Simulation summary

HSE06 on r2SCAN geometries run on amorphous In₂O₃, In atom (bonded to 5 O; 3.80 Å from the defect) at an O vacancy holding one H (charge +1; as H on metal; the missing O was bonded to 4 In; nearest metals In at 2.3 Å, In at 2.4 Å, In at 2.5 Å, In at 2.5 Å and In at 3.0 Å) (remark: such values missed their lab check, which had only other elements; a learned potential made the glass) finished: C_Q(¹¹⁵In) = 197 MHz
HSE06 on r2SCAN geometries run on amorphous In-Zn-O with In:Zn = 2:1, In atom (neighbours O at 2.03, 2.06, 2.09 and 2.10 Å; nearest metal Zn at 2.94 Å; 3.07 Å from the defect) at interstitial H (charge +1; as a hydroxyl; nearest metals In at 2.6 Å, In at 2.7 Å, In at 3.0 Å, In at 3.1 Å and In at 3.1 Å) (remark: such values missed their lab check, which had only other elements; a learned potential made the glass; includes a lasting rearrangement of the glass) finished: C_Q(¹¹⁵In) = 234 MHz, electric field gradient asymmetry parameter = 0.89
r2SCAN with semicore states run on amorphous indium gallium zinc oxide with an atomic ratio of In:Ga:Zn = 3:2:1, In atom (bonded to 5 O at 2.02 to 2.38 Å), defect-free, quenched sample 7 (remark: such values missed their lab check, which had only other elements; a learned potential made the glass) finished: C_Q(¹¹⁵In) = 220 MHz
LAK on r2SCAN geometries run on amorphous In-Ga-O with In:Ga = 2:1, In atom (bonded to 6 O; 3.38 Å from the defect) at an O vacancy holding one H (charge +1; as H on metal; the missing O was bonded to 2 In and 1 Ga; nearest metals Ga at 1.9 Å, In at 2.3 Å, In at 2.6 Å, In at 3.2 Å and In at 3.4 Å) (remark: such values missed their lab check, which had only other elements; a learned potential made the glass) finished: C_Q(¹¹⁵In) = -197 MHz
LAK on r2SCAN geometries run on amorphous In-Ga-Zn oxide (In:Ga:Zn = 10:1:1), In atom (bonded to 6 O; 3.38 Å from the defect) at interstitial H (charge -1; as a hydroxyl; nearest metals In at 2.7 Å, In at 2.8 Å, Zn at 2.9 Å, In at 3.2 Å and In at 3.3 Å) (remark: such values missed their lab check, which had only other elements; a learned potential made the glass; it may ionize in a larger cell; metals trap two of the electrons, and in HSE06 such forms are almost never as stable as charge +1) finished: C_Q(¹¹⁵In) = 187 MHz
LAK on r2SCAN geometries run on amorphous In-Zn-O with In:Zn = 5:1, In atom (bonded to 6 O at 2.13 to 2.43 Å), defect-free, quenched sample 3 (remark: such values missed their lab check, which had only other elements; a learned potential made the glass) finished: C_Q(¹¹⁵In) = 173 MHz
LAK on r2SCAN geometries run on amorphous In-Ga-O with In:Ga = 3:1, In atom (bonded to 6 O at 2.03 to 2.33 Å), defect-free, quenched sample 8 (remark: such values missed their lab check, which had only other elements; a learned potential made the glass) finished: C_Q(¹¹⁵In) = 182 MHz